Calculated properties

We ran r2SCAN+rVV10 on a wurtzite GaN(0001) film sandwiched between Hf-terminated HfN(111) electrodes under short-circuit conditions (8 cation planes thick, rock-salt HfN strained to fit the film, single domain, at the interface that the polarization points away from) (remark: not checked against measurements; an interface reacted) and found that its areal density of contacts from the film's N to the electrode's Hf is 34.2 per nm², its shortest length of contacts from the film's N to the electrode's Hf is 2.08 Å, its mean length of contacts from the film's N to the electrode's Hf is 2.08 Å, its areal density of contacts from the film's Ga to the electrode's Hf is 34.2 per nm², its shortest length of contacts from the film's Ga to the electrode's Hf is 3.55 Å and its mean length of contacts from the film's Ga to the electrode's Hf is 3.56 Å.

We ran r2SCAN+rVV10 on the Hf(0001)/w-GaN(0001)/Hf(0001) junction in short circuit (8 cation planes thick, hcp Hf strained to fit the film, single domain, at the interface that the polarization points toward) (remark: not checked against measurements; an interface reacted; the film reconstructed here) and found that its areal density of contacts from the film's N to the electrode's Hf is 68.5 per nm², its shortest length of contacts from the film's N to the electrode's Hf is 2.21 Å, its mean length of contacts from the film's N to the electrode's Hf is 2.23 Å, its areal density of contacts from the film's Ga to the electrode's Hf is 34.2 per nm², its shortest length of contacts from the film's Ga to the electrode's Hf is 2.88 Å and its mean length of contacts from the film's Ga to the electrode's Hf is 2.89 Å.